Calculated properties

3C-carborundum, B atom occupying a Si lattice site paired with a B atom occupying a Si lattice site, 3C polytype, charge -1, spin 1/2, about Cs symmetry, nucleus: C with 4 Si at 1.88 to 1.90 Å, 2.96 Å from the atom with the most spin, mean of 2 alike by DFT-HSE06 -> principal ¹³C hyperfine value (smallest in size) 10.9 MHz, principal ¹³C hyperfine value (middle in size) 11.2 MHz, principal ¹³C hyperfine value (largest in size) 22.8 MHz, core-polarization part of the isotropic ¹³C hyperfine coupling -3.94 MHz
cubic diamond (carbon), O on a lattice site paired with O on a lattice site, charge +1, spin 1/2, about Cs symmetry, nucleus: C with 4 C at 1.49 to 1.55 Å, 1.49 Å from the atom with the most spin by DFT-HSE06 -> principal ¹³C hyperfine value (smallest in size) -22.8 MHz, principal ¹³C hyperfine value (middle in size) -24.8 MHz, principal ¹³C hyperfine value (largest in size) -26.1 MHz, core-polarization part of the isotropic ¹³C hyperfine coupling 3.37 MHz